{"formula": "wurtzite zinc sulfide", "sg": "P63mc", "case": "(11-20) slab, 7.7 Å film", "xc": "PBE", "surface energy γ [J/m^2]": 0.36}
{"formula": "epsilon-Ti2N", "sg": "P42/mnm", "case": "(100) surface, 5.0 Å film", "xc": "WC", "remark": "doubtful: it includes the strain energy of another functional's geometry", "surface energy γ [J/m^2]": 3.09}
{"formula": "Ni3Al4", "sg": "C2/m", "case": "(001) surface, 9.1 Å film", "xc": "LDA", "remark": "doubtful: it includes the strain energy of another functional's geometry", "surface energy γ [J/m^2]": 1.87}
{"formula": "orthorhombic NbYSi4", "sg": "Amm2", "case": "(010) slab, 7.3 Å film", "xc": "RPBE", "remark": "doubtful: it includes the strain energy of another functional's geometry", "surface energy γ [J/m^2]": 1.34}